crystal	symmetry	system	method	remark	surface energy γ [J m⁻²]
monoclinic Al2As4Ga3P (010) surface	Cm	6.0 Å thick film	r²SCAN+D3(BJ)-ATM	-	0.98
orthorhombic CuGaSrZn2 (100) surface	Imm2	8.5 Å thick film	PET-MAD-S 1.6 (machine-learned potential)	-	0.95
tetragonal AlHf4P (100) surface	I422	9.8 Å thick film	MS1	doubtful: it includes the strain energy of another functional's geometry	2.37
Bi2SbTe	R-3m	(10-10) surface, 4.0 Å film	MACE-MPA-0 (machine-learned potential)	-	0.33
trigonal BeSeTe2Zn2 (11-20) surface	P3m1	10.2 Å thick film	r²SCAN	-	0.33
orthorhombic HfN2TiZr2 (010) surface	Amm2	15.2 Å thick film	mBEEF	doubtful: it includes the strain energy of another functional's geometry	2.22
orthorhombic ytterbium dibromide (010) surface	Pnnm	10.2 Å thick film	HSE06	-	0.23
orthorhombic PdZn5 (010) surface	Amm2	4.2 Å thick film	MACE-MPA-0 (machine-learned potential)	-	0.99
RbAmO2F2	R-3m	(11-20) surface, 8.5 Å film	HSE06	doubtful: it includes the strain energy of another functional's geometry	0.30
monoclinic Be2MgSe3 (010) surface	Cc	11.5 Å thick film	LDA	doubtful: it includes the strain energy of another functional's geometry	0.73
Y5HfP6	C2/m	(010) surface, 17.6 Å film	r²SCAN+SOC	doubtful: it includes the strain energy of another functional's geometry	1.54
SrMgLaIn	P4mm	(110) surface, 11.1 Å film	GGA-PBEsol	-	0.68
rhombohedral CoCu3Ni (11-20) surface	R3m	7.4 Å thick film	r²SCAN	-	2.13
IrNiCu2	P4mm	(110) surface, 9.2 Å film	LDA	doubtful: it includes the strain energy of another functional's geometry	2.62
tetragonal NiPt4V5 (101) surface	P4/mmm	7.9 Å thick film	GGA-PBEsol	-	2.89
rhombohedral Ca2Si2SrZn2 (11-20) surface	R-3m	6.3 Å thick film	MACE-MPA-0 (machine-learned potential)	-	0.80
cubic NSc6Sn2 (111) surface	Fm-3m	20.5 Å thick film	HSE06	doubtful: it includes the strain energy of another functional's geometry	1.11
Pd4Au3Sn	I4/mmm	(100) surface, 4.2 Å film	PET-OMAD-S (machine-learned potential)	-	1.37
NiAgCu4Al2	R3m	(11-20) surface, 6.2 Å film	HSE06	doubtful: it includes the strain energy of another functional's geometry	1.34
monoclinic BiCuSnTe3 (010) surface	P21/m	8.5 Å thick film	r²SCAN	-	0.21
cubic CeCs2I6 (111) surface	Fm-3m	13.6 Å thick film	HSEsol	doubtful: it includes the strain energy of another functional's geometry	0.05
orthorhombic As2Ni5 (110) surface	Ibam	10.3 Å thick film	GGA-PBEsol	-	1.36
tetragonal B2Co2Gd (101) surface	I4/mmm	9.9 Å thick film	GGA-PBEsol	-	2.73
LaSc5Zn4	P4/mmm	(101) surface, 9.8 Å film	r²SCAN	-	1.43
UBi2	P4/nmm	(100) surface, 4.4 Å film	r²SCAN	not the ground state; doubtful: the cell isn't fully relaxed	0.62
rhombohedral GaIn2Sr4 (10-11) surface	R-3m	4.8 Å thick film	GGA-PBEsol	-	0.63
RbK2H2F	I4/mmm	(110) surface, 11.2 Å film	LDA	doubtful: it includes the strain energy of another functional's geometry	0.22
Nb2VW	Fm-3m	(110) surface, 9.0 Å film	HSE06	doubtful: it includes the strain energy of another functional's geometry	2.62
hexagonal C2GaTa4Zn (11-20) surface	P-6m2	6.2 Å thick film	SevenNet-l3i5 (machine-learned potential)	-	2.16
rhombohedral N2Zr3 (0001) surface	R-3c	7.8 Å thick film	PET-MAD-S 1.6 (machine-learned potential)	-	2.58
GaGeSb	R-3m	(11-20) surface, 8.4 Å film	SevenNet-l3i5 (machine-learned potential)	-	0.51
orthorhombic B2CY (010) surface	Pbam	6.8 Å thick film	HSE06	doubtful: it includes the strain energy of another functional's geometry	2.62